We ran r2SCAN on a N_O center (site 1 of 3) in PbSnO3 (C2/c, no. 15) (site fraction 1/24) and found that its net spin magnetic moment per cell is 1 μ_B and its largest on-site spin moment is 0.629 μ_B.
We ran r²SCAN+rVV10 on Zn substituting for Al (site 1 of 2) in In2Al3N5 (C2) (1 in 9) and found that its net spin magnetic moment per cell is 1 μ_B and its largest on-site spin moment is 0.194 μ_B.
We ran PBEsol on a neutral Cu interstitial in RbSbO2 (C2/c) (32-atom cell) and found that its net spin magnetic moment per cell is 1 μ_B and its largest on-site spin moment is 0.050 μ_B.
When a Nb_Zr center (site 1 of 2) in HfZr3O8 (C222, no. 21) (site fraction 1/12) is calculated with AM05 (remark: doubtful: the moment doesn't fit the electron count, so bands are partly filled on this k-mesh), the net spin magnetic moment per cell is 0.780 μ_B and the largest on-site spin moment is 0.511 μ_B.
When an As_Sn center in antiperovskite Ca3SnO (site fraction 1/8) is calculated with PBEsol (remark: doubtful), the net spin magnetic moment per cell is 0.243 μ_B and the largest on-site spin moment is 0.005 μ_B.
When a neutral V_Co center in Be4CoAl (F-43m, no. 216) (48-atom supercell) is calculated with r2SCAN, the net spin magnetic moment per cell is 0.984 μ_B and the largest on-site spin moment is 0.173 μ_B.
We ran PBEsol on Ga substituting for Zn in BeZnTe2 (I-42d) (1 in 8) (remark: doubtful) and found that its net spin magnetic moment per cell is 0.100 μ_B and its largest on-site spin moment is 0.025 μ_B.
We ran r²SCAN+rVV10 on a Mn_Ti center in ramsdellite TiO2 (Pnma, no. 62) (site fraction 1/16) and found that its net spin magnetic moment per cell is 3 μ_B and its largest on-site spin moment is 2.620 μ_B.
We ran PBEsol on a neutral Rb vacancy (next to 4 As, 2 Cs, 4 Cu and 5 Rb) in CsRb3Cu2As2 (Pm) (32-atom cell) (remark: doubtful: the moment doesn't fit the electron count, so bands are partly filled on this k-mesh) and found that its net spin magnetic moment per cell is 0.884 μ_B and its largest on-site spin moment is 0.048 μ_B.
We ran r2SCAN on a neutral Zn_Te center in CaZnTeO5 (C2/c, no. 15) (32-atom supercell) (remark: doubtful) and found that its net spin magnetic moment per cell is 2 μ_B.
We ran N12 on a neutral Ga vacancy (site 1 of 3) in InGa3Al3N7 (R3m) (42-atom cell) (remark: doubtful: the moment doesn't fit the electron count, so bands are partly filled on this k-mesh) and found that its net spin magnetic moment per cell is 2.861 μ_B and its largest on-site spin moment is 0.543 μ_B.
When a Zn_In center in InAsS4 (I-4, no. 82) (site fraction 1/5) is calculated with vdW-DF-C09 (remark: doubtful: the moment doesn't fit the electron count, so bands are partly filled on this k-mesh), the net spin magnetic moment per cell is 0.671 μ_B and the largest on-site spin moment is 0.075 μ_B.
When a P_S center in Mg4SSe3 (Pmn2_1, no. 31) (site fraction 1/4) is calculated with PBEsol, the net spin magnetic moment per cell is 1 μ_B and the largest on-site spin moment is 0.410 μ_B.
When a neutral V_S center in tavorite-type LiNiSO4F (32-atom supercell) is calculated with r²SCAN+rVV10, the net spin magnetic moment per cell is 0.000 μ_B and the largest on-site spin moment is 1.774 μ_B.
We ran mBEEF on a neutral V_Al center (site 4 of 4) in Sc2GaAl5N8 (Cm, no. 8) (64-atom supercell) and found that its net spin magnetic moment per cell is 2.999 μ_B and its largest on-site spin moment is 0.558 μ_B.
We ran HISS on a neutral S_Sn center in VSnS4 (P2/c, no. 13) (24-atom supercell) and found that its net spin magnetic moment per cell is 4 μ_B and its largest on-site spin moment is 1.727 μ_B.
When a neutral V_Br center (site 6 of 6) in CsLi2YBr6 (P1, no. 1) (30-atom supercell) is calculated with LDA, the net spin magnetic moment per cell is 1 μ_B and the largest on-site spin moment is 0.442 μ_B.
When a neutral V_Pd center in PdZnF4 (I-4, no. 82) (24-atom supercell) is calculated with r2SCAN (remark: doubtful), the net spin magnetic moment per cell is 2 μ_B.
We ran PBEsol on a Bi_Sn center (next to 4 S and 2 Se) in Hf2Sn2S7Se (Pm, no. 6) (site fraction 1/4) (remark: doubtful) and found that its net spin magnetic moment per cell is 0.000 μ_B and its largest on-site spin moment is 0.000 μ_B.
We ran AM05 on a Li_Pt center in K3PtH5 (P4/mbm, no. 127) (site fraction 1/4) and found that its net spin magnetic moment per cell is 1 μ_B and its largest on-site spin moment is 0.227 μ_B.
When a Cl_S center in CsAcS2 (R-3m, no. 166) (site fraction 1/14) is calculated with HSE06 (remark: doubtful), the net spin magnetic moment per cell is 0.249 μ_B and the largest on-site spin moment is 0.013 μ_B.
When a neutral V_F center in PbBiO2F (P2_1/m, no. 11) (30-atom supercell) is calculated with r²SCAN+rVV10, the net spin magnetic moment per cell is 1 μ_B and the largest on-site spin moment is 0.080 μ_B.
We ran PBEsol on a neutral V_Al center (site 1 of 2) in Ga2AlP3 (Pm, no. 6) (24-atom supercell) (remark: doubtful) and found that its net spin magnetic moment per cell is 0.000 μ_B and its largest on-site spin moment is 0.000 μ_B.
We ran HLE16 on a neutral Te vacancy (site 4 of 4) in Pb8Se3Te5 (P-4m2) (32-atom cell) and found that its net spin magnetic moment per cell is 0.001 μ_B and its largest on-site spin moment is 0.000 μ_B.